First-principles data

formula & space group & method & E_f [eV/atom] \\
\hline
ClIO & R-3 & HSE06+D3 & -0.11 \\